{"formula": "Σ13[001](320) symmetrical tilt grain boundary in FCC aluminum", "xc": "RPBE", "remark": "the same calculation in r2SCAN missed its lab check", "grain boundary energy [J/m²]": 0.437}
{"formula": "H at an interstitial site in a-InGaZnO4", "case": "mean across sites", "xc": "HSE06", "remark": "a learned potential made the glass; not checked against measurements; leaves out levels buried in the valence band, so may be too shallow; some of its traps are shallow in r2SCAN, and may ionise in a larger cell", "filled Kohn-Sham defect level relative to the conduction band minimum (charge -1, as a hydroxyl beside two trapped electrons) [eV]": -0.89}